First-principles data

compound  space group  case  method  remark  ¹³C hyperfine tensor eigenvalue with the smallest absolute value [MHz]  intermediate-magnitude principal value of the ¹³C hyperfine tensor [MHz]  ¹³C hyperfine principal value A_zz (largest in magnitude) [MHz]  core-polarization correction to the ¹³C Fermi-contact hyperfine coupling [MHz]
C  No. 227  Li_C, charge 0, spin 3/2, about C3v symmetry, nucleus: C with 4 C at 1.53 to 1.55 Å, 4.52 Å from the atom with the most spin, mean of 6 alike  HSE  -  7.06  7.13  12.3  -1.61
4H-SiC  -  Si_C–C_i pair, 4H polytype, charge +1, spin 1/2, on the quasi-cubic site of C, about Cs symmetry, nucleus: C with 1 C at 1.43 Å and 3 Si at 1.80 to 1.91 Å, part of the defect and with the most spin  HSE  this charge is never the stable one  11.7  14.3  180  -66.4
rutile SnO2  P42/mnm  C on O's site, charge +3, spin 1/2, about C1 symmetry, nucleus: C with 2 O at 1.37 to 1.38 Å and 1 Sn at 2.18 Å, part of the defect and with the most spin  HSE  this charge is never the stable one; a lower, rearranged state exists  48.1  50.3  205  -57.5
cubic BN  -  C_N–Mg_B pair, charge -1, spin 1/2, about C3v symmetry, nucleus: C with 3 B at 1.54 Å and 1 Mg at 1.88 Å, part of the defect and with the most spin  HSE  -  4.95  4.95  218  -81.1
w-AlN  -  C_N–Y_Al pair, charge 0, spin 1/2, about C3v symmetry, nucleus: C with 3 Al at 1.94 Å and 1 Y at 2.22 Å, part of the defect and with the most spin  HSE  -  -16.8  -16.8  170  -70.6
α-Al2O3  -  C_O–F_O pair, charge 0, spin 1/2, about C1 symmetry, nucleus: C with 4 Al at 1.90 to 1.97 Å, part of the defect and with the most spin  HSE  -  -31.6  -32.3  163  -72.1
α-quartz SiO2  No. 154  C_Si–Zr_Si pair, charge -1, spin 1/2, about C1 symmetry, nucleus: C with 3 O at 1.31 to 1.38 Å, part of the defect and with the most spin  HSE  a lower, rearranged state exists  358  358  566  -71.0